At the r2SCAN+rVV10 level, an unsupported 6-cation-layer slab model of the rutile (P42/mnm) TiO2 (101) surface (in-plane lattice relaxed, with areas as cut, bare) (remark: not checked against measurements) shows a lower principal in-plane strain from the bulk's lattice (positive if tensile) of -0.17 %, a higher principal in-plane strain from the bulk's lattice (positive if tensile) of -0.02 % and an energy gained by relaxing the in-plane lattice of 0.0 meV per cation.